{"compound": "Cd2ZnWO6", "space_group": "P21/c", "system": "+4.5% shear strain between [001] and [010]", "method": "DFT-PBEsol", "hole effective mass (harmonic mean over directions) [m_0]": 0.698, "energy relative to the unstrained structure [meV atom⁻¹]": 4.146, "shearing stress [GPa]": 2.561}
{"compound": "silver antimony sulfide", "space_group": "R-3m", "lab value": "AgSbS2 (phase not stated): formation enthalpy -0.267 eV/atom (298 K, EMF)", "method": "DFT-PBEsol", "formation energy per atom [eV/atom]": -0.19}
{"compound": "MgV2O5", "space_group": "Cmcm", "system": "[001]–[100] shear strain: +3.38%", "method": "PBEsol+DMFT", "largest long-lived d-shell local moment in the paramagnetic state [Bohr magnetons]": 1.016, "largest equal-time local magnetic moment of any d shell [Bohr magnetons]": 1.593}
{"compound": "Ba2CoCuN", "space_group": "P4/mmm", "system": "keeping the Ba2CoAuN lattice", "method": "DFT-PBEsol", "remark": "doubtful", "net magnetic moment μ [μB per atom]": 0.00}